Mo(C6H6)2 adsorbed on a full inhibitor layer of (dimethylamino)trimethylsilane (bound by SiMe3(NMe2) → SiC5H14N* + ½ H2; 2.0 per nm²) on clean (110) facet of Mo (cell footprint 1.54 nm²) was studied in r2SCAN+rVV10 (remark: not checked against measurements; a structure isn't fully relaxed), where its adsorption energy for molecular (undissociated) adsorption, negative if favorable equals -0.65 eV. Tetrakis(ethylmethylamido)hafnium adsorbed on OH/NH-covered β-Si3N4(0001), with 6.0 OH nm⁻² and 6.0 NH nm⁻² (cell footprint 1.50 nm²) was studied in r2SCAN+rVV10 (remark: not checked against measurements; the slab has a lower form), where its adsorption energy for molecular (undissociated) adsorption, negative if favorable equals -1.12 eV. Within HSE06-D3(BJ)//r2SCAN+rVV10, methoxo(methyl)bis(methylcyclopentadienyl)hafnium adsorbed on Si(100)-(2×1), with one H on each dimer atom (1.18 nm² cell) (remark: not checked against measurements) is found to have an adsorption energy for molecular (undissociated) adsorption, negative if favorable of -0.84 eV. Within optB88-vdW//r2SCAN+rVV10, bis(ethylcyclopentadienyl)ruthenium adsorbed on a full inhibitor layer of pyridine (bound by pyridine → C5H4N* + ½ H2; 4.7 per nm²) on clean (110) facet of W (cell footprint 1.48 nm²) (remark: not checked against measurements) is found to have an adsorption energy for molecular (undissociated) adsorption, negative if favorable of -0.89 eV. Within rev-vdW-DF2//r2SCAN+rVV10, MoO2Cl2 adsorbed on a full inhibitor layer of methanesulfonic acid (bound by MeSO3H + OH* → CH3SO3* + H2O; 3.6 per nm²), less one molecule per cell, on amorphous Al2O3 with 7.2 OH per nm² (1.11 nm² cell) (remark: not checked against measurements; includes a rearrangement of the surface; one patch of a glass that a learned potential made; the slab has a lower form) is found to have an adsorption energy for molecular (undissociated) adsorption, negative if favorable of -1.04 eV. MoCl5 adsorbed on a full inhibitor layer of methanesulfonic acid (bound by MeSO3H + OH* → CH3SO3* + H2O; 3.4 per nm²), less one molecule per cell, on amorphous SiO2 surface with an OH density of 4.1 nm⁻² (cell footprint 1.45 nm²) was studied in HSE06-D3(BJ)//r2SCAN+rVV10 (remark: not checked against measurements; one patch of a glass that a learned potential made; the slab has a lower form), where its adsorption energy for molecular (undissociated) adsorption, negative if favorable equals -1.01 eV. Within optB88-vdW//r2SCAN+rVV10, MoCl5 adsorbed on a full inhibitor layer of bis(dimethylamino)dimethylsilane (bound by SiMe2(NMe2)2 + H* → SiC4H12N* + C2H7N; 2.0 per nm²) on amorphous TiO2 with 4.1 OH per nm² (1.46 nm² cell) (remark: not checked against measurements; one patch of a glass that a learned potential made; the adsorbed precursor is ionized, so this holds only at about one per cell) is found to have an adsorption energy for molecular (undissociated) adsorption, negative if favorable of -1.03 eV. Within r2SCAN+rVV10, tetrakis(ethylmethylamido)hafnium adsorbed on a full inhibitor layer of bis(dimethylamino)dimethylsilane (bound by SiMe2(NMe2)2 + H* → SiC4H12N* + C2H7N; 1.7 per nm²), less one molecule per cell, on amorphous HfO2 surface with an OH density of 6.7 nm⁻² (cell footprint 1.19 nm²) (remark: not checked against measurements; crowded by its periodic images; one patch of a glass that a learned potential made) is found to have an adsorption energy for molecular (undissociated) adsorption, negative if favorable of -1.51 eV. Within optB88-vdW//r2SCAN+rVV10, pentanenitrile adsorbed on TiN(100) (clean surface) (cell footprint 1.16 nm²) (remark: not checked against measurements) is found to have an adsorption energy for molecular (undissociated) adsorption, negative if favorable of -1.05 eV. Within r2SCAN+rVV10, trimethylaluminium adsorbed on bare Co(0001) (0.84 nm² cell) (remark: a lower, reacted state exists; the adsorbed molecule has a nearly broken bond) is found to have an adsorption energy for molecular (undissociated) adsorption, negative if favorable of -1.56 eV. Tetrakis(dimethylamido)titanium adsorbed on clean (111) facet of Cu (cell footprint 0.88 nm²) was studied in rev-vdW-DF2//r2SCAN+rVV10 (remark: this method missed its lab check on desorption; crowded by its periodic images), where its adsorption energy for molecular (undissociated) adsorption, negative if favorable equals -0.97 eV. Within HSE06-D3(BJ)//r2SCAN+rVV10, aniline adsorbed on H-terminated Si0.5Ge0.5(100)-(2×1) (one H per dimer atom) (cell footprint 1.22 nm²) (remark: not checked against measurements; one random arrangement of the alloy) is found to have an adsorption energy for molecular (undissociated) adsorption, negative if favorable of -0.51 eV. Within RPBE//r2SCAN+rVV10, butanoic acid adsorbed on clean (0001) facet of Ru (cell footprint 1.01 nm²) (remark: not checked against measurements) is found to have an adsorption energy for molecular (undissociated) adsorption, negative if favorable of -0.06 eV.